We ran HSE06 on a Ta substitutional on Ga in β-gallium oxide [C2/m, No. 12] (charge +1, spin 1/2, on the Ga site with 6 O at a mean 2.00 Å, about Cs symmetry, nucleus: Ga with 6 O at 1.91 to 2.08 Å, 3.14 Å from the atom with the most spin, mean of 2 alike) (remark: sensitive to the k-mesh; the isotropic part lacks core polarization) and found that its A_iso(⁶⁹Ga) is 316 MHz and its axial hyperfine coupling constant b of ⁶⁹Ga (with A∥ = a + 2b) is 2.85 MHz.

When a vanadium substitutional on Ga in gallium arsenide (charge -1, spin 3/2, about C3v symmetry, nucleus: Ga with 4 As at 2.42 to 2.46 Å, 4.15 Å from the atom with the most spin, mean of 3 alike) is calculated with DD-PBE0 on HSE06 geometries (remark: the isotropic part lacks core polarization), the A_iso(⁶⁹Ga) is 90.6 MHz and the axial hyperfine coupling constant b of ⁶⁹Ga (with A∥ = a + 2b) is 1.14 MHz.